First-principles data

Crystal  Space group  Theory  Surface energy per unit area [J m-2]
NiVTe2(01-11)  P-3m1  r²SCAN+rVV10  0.65
Mn3Fe(221)  P4/mmm  r2SCAN  2.04